First-principles data

Within rev-vdW-DF2, adsorbed BH3 on Ir(211) with preadsorbed F at 14.6 atoms/nm² (periodic surface cell of 1.09 square nanometres) (remark: the layer rearranges into a higher form than its reference, and a lower one may exist; the layer has a lower arrangement that the search missed) is found to have a shortest bond from adsorbate B to surface Ir of 2.15 Å, a shortest bond from adsorbate H to surface Ir of 1.67 Å and a longest B-H bond length within the adsorbate of 1.49 Å.